amorphous InGaZnO4 (cooled at 270 K/ps), O atom (bonded to 1 In, 1 Ga and 1 Zn; 3.74 Å from the defect) at interstitial H (charge -1; as a hydroxyl; nearest metals Zn at 2.3 Å, In at 2.5 Å, In at 2.6 Å, In at 2.7 Å and In at 2.9 Å) / r2SCAN meta-GGA (remark: such values missed their lab check; a learned potential made the glass; metals trap two of the electrons, and in HSE06 such forms are almost never as stable as charge +1) / ¹⁷O quadrupolar coupling constant C_Q: 4.97 MHz / electric field gradient asymmetry parameter: 0.57
amorphous In-Ga-Zn oxide (In:Ga:Zn = 5:1:3), O atom (bonded to 4 In at 2.11 to 2.58 Å), defect-free, quenched sample 3 / LAK on r2SCAN geometries (remark: such values missed their lab check; a learned potential made the glass; the sign means little, as η is near 1) / ¹⁷O quadrupolar coupling constant C_Q: 0.85 MHz
a-In-Zn-O (cation ratio In:Zn = 1:2), O atom (bonded to 2 In and 3 Zn at 2.07 to 2.60 Å), undefected host, quenched structure no. 1 / HSE06 on r2SCAN geometries (remark: such values missed their lab check; a learned potential made the glass) / ¹⁷O quadrupolar coupling constant C_Q: -2.78 MHz
a-In-Zn-O (cation ratio In:Zn = 5:1), O atom (bonded to 3 In and 1 Zn; 3.88 Å from the defect) at interstitial H (charge +1; as a hydroxyl; nearest metals In at 2.6 Å, In at 2.7 Å, In at 2.9 Å, In at 3.0 Å and In at 3.2 Å) / r2SCAN meta-GGA (remark: such values missed their lab check; a learned potential made the glass) / ¹⁷O quadrupolar coupling constant C_Q: -3.42 MHz / electric field gradient asymmetry parameter: 0.41
amorphous oxide with a metal composition of In:Ga:Zn = 10:1:1, O atom (bonded to 3 In; 2.98 Å from the defect) at an O vacancy (charge +2; the missing O was bonded to 4 In; nearest metals In at 2.2 Å, In at 2.5 Å, In at 2.6 Å, In at 2.6 Å and In at 3.7 Å) / HSE06 on r2SCAN geometries (remark: such values missed their lab check; a learned potential made the glass; the sign means little, as η is near 1) / ¹⁷O quadrupolar coupling constant C_Q: -7.18 MHz
a-In-Ga-O (cation ratio In:Ga = 3:1), O atom (bonded to 4 In; 3.52 Å from the defect) at an O vacancy holding one H (charge +1; as H on metal; the missing O was bonded to 3 In; nearest metals In at 2.0 Å, In at 2.1 Å, In at 2.2 Å, In at 3.7 Å and In at 3.7 Å) / HSE06 on r2SCAN geometries (remark: such values missed their lab check; a learned potential made the glass; the sign means little, as η is near 1) / ¹⁷O quadrupolar coupling constant C_Q: 2.67 MHz
amorphous oxide with a metal composition of In:Ga:Zn = 1:3:2, O atom (bonded to 2 Ga and 1 Zn; 3.80 Å from the defect) at interstitial H (charge -1; as H on metal; nearest metals Zn at 1.9 Å, In at 1.9 Å, Ga at 2.6 Å, In at 2.8 Å and Zn at 2.8 Å) / LAK on r2SCAN geometries (remark: such values missed their lab check; a learned potential made the glass; usually not the lowest form at this charge; includes a lasting rearrangement of the glass) / ¹⁷O quadrupolar coupling constant C_Q: 4.03 MHz
a-In-Ga-O (cation ratio In:Ga = 1:2), O atom (bonded to 1 In and 2 Ga; 2.72 Å from the defect) at an O vacancy holding two H (charge +2; as one H on metal and a hydroxyl; the missing O was bonded to 1 In and 2 Ga; nearest metals Ga at 1.8 Å, In at 2.1 Å, Ga at 2.2 Å, In at 3.3 Å and Ga at 3.6 Å) / r2SCAN meta-GGA (remark: such values missed their lab check; a learned potential made the glass; the structure isn't a minimum in HSE06) / ¹⁷O quadrupolar coupling constant C_Q: 5.18 MHz / electric field gradient asymmetry parameter: 0.61
amorphous In-Ga-Zn oxide (In:Ga:Zn = 1:2:1), O atom (bonded to 1 In and 2 Ga at 1.86 to 2.14 Å), defect-free, quenched sample 4 / r2SCAN meta-GGA (remark: such values missed their lab check; a learned potential made the glass) / ¹⁷O quadrupolar coupling constant C_Q: 6.53 MHz / electric field gradient asymmetry parameter: 0.08
a-Ga-Zn-O (cation ratio Ga:Zn = 1:1), O atom (bonded to 2 Ga and 2 Zn; to 2 Ga and 1 Zn without the defect; 2.60 Å from the defect) at interstitial H (charge -1; as H on metal; nearest metals Zn at 1.6 Å, Zn at 1.9 Å, Ga at 2.2 Å, Ga at 3.0 Å and Ga at 3.1 Å) / HSE06 on r2SCAN geometries (remark: such values missed their lab check; a learned potential made the glass; usually not the lowest form at this charge) / ¹⁷O quadrupolar coupling constant C_Q: 3.01 MHz
amorphous oxide with a metal composition of In:Ga:Zn = 5:1:6, O atom (bonded to 2 In and 2 Zn; 3.46 Å from the defect) at an O vacancy (charge 0; the missing O was bonded to 2 In and 2 Zn; nearest metals Zn at 1.7 Å, In at 1.8 Å, In at 2.0 Å, Zn at 2.4 Å and Zn at 3.1 Å) / r2SCAN meta-GGA (remark: such values missed their lab check; a learned potential made the glass) / ¹⁷O quadrupolar coupling constant C_Q: 2.79 MHz / electric field gradient asymmetry parameter: 0.29
amorphous oxide with a metal composition of In:Ga:Zn = 1:3:6, O atom (bonded to 2 Ga and 1 Zn; to 2 Ga and 2 Zn without the defect; 3.35 Å from the defect) at an O vacancy (charge +2; the missing O was bonded to 1 Ga and 2 Zn; nearest metals Ga at 1.8 Å, Zn at 2.6 Å, Zn at 3.0 Å, Zn at 3.3 Å and Zn at 3.5 Å) / r2SCAN meta-GGA (remark: such values missed their lab check; a learned potential made the glass; includes a lasting rearrangement of the glass) / ¹⁷O quadrupolar coupling constant C_Q: 5.10 MHz / electric field gradient asymmetry parameter: 0.70
amorphous oxide with a metal composition of In:Ga:Zn = 3:1:2, O atom (bonded to 3 In and 1 Ga; 2.82 Å from the defect) at an O vacancy holding two H (charge +2; as one H on metal and a hydroxyl; the missing O was bonded to 2 In, 1 Ga and 1 Zn; nearest metals In at 2.0 Å, In at 2.2 Å, Ga at 2.2 Å, Zn at 2.9 Å and Ga at 3.4 Å) / HSE06 on r2SCAN geometries (remark: such values missed their lab check; a learned potential made the glass) / ¹⁷O quadrupolar coupling constant C_Q: -2.72 MHz
amorphous oxide with a metal composition of In:Ga:Zn = 4:2:3, O atom (bonded to 3 In and 1 Zn; 3.90 Å from the defect) at an O vacancy (charge 0; the missing O was bonded to 2 In and 1 Ga; nearest metals Ga at 1.6 Å, In at 1.8 Å, In at 1.9 Å, In at 3.1 Å and Ga at 3.3 Å) / r2SCAN meta-GGA (remark: such values missed their lab check; a learned potential made the glass) / ¹⁷O quadrupolar coupling constant C_Q: 2.52 MHz / electric field gradient asymmetry parameter: 0.80
a-In-Zn-O (cation ratio In:Zn = 1:1), O atom (bonded to 2 In and 1 Zn; 3.77 Å from the defect) at an O vacancy (charge 0; the missing O was bonded to 4 In; nearest metals In at 1.9 Å, In at 2.1 Å, In at 2.2 Å, In at 2.4 Å and Zn at 3.5 Å) / HSE06 on r2SCAN geometries (remark: such values missed their lab check; a learned potential made the glass; it may ionize in a larger cell) / ¹⁷O quadrupolar coupling constant C_Q: -3.50 MHz
amorphous oxide with a metal composition of In:Ga:Zn = 2:1:1, O atom (bonded to 1 In, 1 Ga and 2 Zn; 2.73 Å from the defect) at an O vacancy holding one H (charge -1; as H on metal; the missing O was bonded to 3 In and 1 Zn; nearest metals In at 2.0 Å, In at 2.1 Å, Zn at 2.3 Å, In at 2.5 Å and Zn at 3.3 Å) / r2SCAN meta-GGA (remark: such values missed their lab check; a learned potential made the glass; it may ionize in a larger cell; metals trap two of the electrons, and in HSE06 such forms are almost never as stable as charge +1; includes a lasting rearrangement of the glass) / ¹⁷O quadrupolar coupling constant C_Q: 2.86 MHz / electric field gradient asymmetry parameter: 0.54
amorphous oxide with a metal composition of In:Ga:Zn = 2:1:2, O atom (bonded to 2 In and 1 Ga; 3.44 Å from the defect) at an O vacancy holding one H (charge -1; as H on metal; the missing O was bonded to 3 In; nearest metals In at 2.1 Å, In at 2.1 Å, In at 2.2 Å, Ga at 3.3 Å and In at 3.3 Å) / LAK on r2SCAN geometries (remark: such values missed their lab check; a learned potential made the glass; metals trap two of the electrons, and in HSE06 such forms are almost never as stable as charge +1) / ¹⁷O quadrupolar coupling constant C_Q: 4.04 MHz
amorphous oxide with a metal composition of In:Ga:Zn = 4:1:1, O atom (bonded to 3 In and 1 Zn; 3.97 Å from the defect) at interstitial H (charge -1; as a hydroxyl; nearest metals Zn at 2.3 Å, In at 2.5 Å, In at 2.6 Å, In at 2.6 Å and In at 2.8 Å) / LAK on r2SCAN geometries (remark: such values missed their lab check; a learned potential made the glass; it may ionize in a larger cell; metals trap two of the electrons, and in HSE06 such forms are almost never as stable as charge +1) / ¹⁷O quadrupolar coupling constant C_Q: 3.93 MHz
amorphous oxide with a metal composition of In:Ga:Zn = 3:2:1, O atom (bonded to 2 In and 1 Ga; 2.96 Å from the defect) at an O vacancy (charge 0; the missing O was bonded to 3 In and 1 Ga; nearest metals Ga at 1.4 Å, In at 1.8 Å, In at 2.3 Å, In at 2.9 Å and Ga at 3.7 Å) / HSE06 on r2SCAN geometries (remark: such values missed their lab check; a learned potential made the glass; the structure isn't a minimum in HSE06) / ¹⁷O quadrupolar coupling constant C_Q: 5.89 MHz